First-principles data

| Crystal | Space group | Case | Functional | Remark | Result |
|---|---|---|---|---|---|
| 21R-SiC | - | B replacing C (site 5 of 7), doped with 4.76% boron | RPBE+D3 | doubtful | net spin magnetization integrated over the cell 0.000 Bohr magnetons; highest spin magnetic moment among all atomic sites 0.000 Bohr magnetons |
| Mn3NiF8 | P2/m | neutral Ni-on-Mn antisite (site 2 of 2), 24-atom cell | PBE | - | net spin magnetization integrated over the cell 9 Bohr magnetons; highest spin magnetic moment among all atomic sites 4.863 Bohr magnetons |
| HfSSe | P-3m1 | P substituting for S, 12.5% P | r²SCAN+D3(BJ) | doubtful | net spin magnetization integrated over the cell 0.071 Bohr magnetons; highest spin magnetic moment among all atomic sites 0.016 Bohr magnetons |
| AlSb | - | neutral vacancy on the Sb sublattice, cell size N_atoms = 32 | PBE+D4 | doubtful | net spin magnetization integrated over the cell 0.498 Bohr magnetons; highest spin magnetic moment among all atomic sites 0.085 Bohr magnetons |
| Co₂Nb | Fd3̄m, #227 | neutral vacancy on the Nb sublattice, cell size N_atoms = 24 | PBEsol | doubtful | net spin magnetization integrated over the cell 0.006 Bohr magnetons; highest spin magnetic moment among all atomic sites 0.000 Bohr magnetons; spin polarization near the Fermi level -5.48 % |
| metacinnabar (HgS) | - | neutral interstitial S, cell size N_atoms = 32 | r²SCAN+D3(BJ) | doubtful | net spin magnetization integrated over the cell 0.250 Bohr magnetons; highest spin magnetic moment among all atomic sites 0.053 Bohr magnetons |
| SiGe | R-3m | neutral Ge vacancy, 64-atom cell | PBEsol | doubtful | net spin magnetization integrated over the cell 0.250 Bohr magnetons; highest spin magnetic moment among all atomic sites 0.036 Bohr magnetons |
| Ba2ZrTiO6 | Fm-3m | neutral O vacancy, 30-atom cell | PBEsol | doubtful: the moment doesn't fit the electron count, so bands are partly filled on this k-mesh | net spin magnetization integrated over the cell 0.978 Bohr magnetons; highest spin magnetic moment among all atomic sites 0.093 Bohr magnetons |